{"compound": "freestanding (101)-oriented rutile TiO₂ (P42/mnm) film 6 cation layers thick", "system": "double-sided adsorption, 1 H₂O per side per (2×1) cell of 50 Å²", "method": "r²SCAN+rVV10", "remark": "not checked against measurements; these methods wrongly put other TiO2 phases below rutile", "relative energy (bulk P42/mnm rutile plus free H₂O at 0 K taken as zero) [meV per cation]": 248.8}
{"compound": "freestanding (110)-oriented rutile GeO₂ (P42/mnm) film 4 cation layers thick", "system": "double-sided adsorption, 2 H₂O per side per (2×1) cell of 36 Å²", "method": "PBEsol on r²SCAN+rVV10 geometries", "remark": "not checked against measurements", "relative energy (bulk P42/mnm rutile plus free H₂O at 0 K taken as zero) [meV per cation]": -74.2}